Simulation summary

Calculations on a free-standing (100) film of 5 cation layers cut from polar orthorhombic (Pca21) HfO2 (polar axis c, bare) with r²SCAN on r²SCAN+rVV10 geometries (remark: not checked against measurements) yield a surface energy (mean of both faces) of 1.69 J/m2, an energy relative to the bulk monoclinic (P21/c) phase of 593.8 meV per cation, an energy of the crystal that it was cut from relative to the bulk monoclinic (P21/c) phase of 61.7 meV per cation and a magnitude of the difference between its faces' vacuum levels of 0.01 eV.

Calculations on a free-standing (110) film of 4 cation layers cut from tetragonal (P42/nmc) ZrO2 (indexed on a 3.6 × 3.6 × 5.2 Å cell, with 2 H2O taken up on each face per 26 Å² cell) with r²SCAN on r²SCAN+rVV10 geometries (remark: the same calculation in r2SCAN+rVV10 missed its lab check) yield a surface energy (mean of both faces, relative to the crystal and free H2O at 0 K) of -0.26 J/m2.

With r²SCAN+rVV10, we obtain for a free-standing (100) film of 6 cation layers cut from monoclinic (P21/c) Hf0.5Zr0.5O2 (Hf and Zr in alternate planes, 2×1 cell, bare) (remark: not checked against measurements) a surface energy (mean of both faces) of 2.06 J/m2, an energy relative to the bulk monoclinic (P21/c) phase of 589.2 meV per cation and a magnitude of the difference between its faces' vacuum levels of 0.00 eV.